Simulation summary

InNb5 (P4/mmm, No. 123), +3.6% equibiaxial strain in (001) by DFT-PBEsol -> computed energy band gap 0.00 eV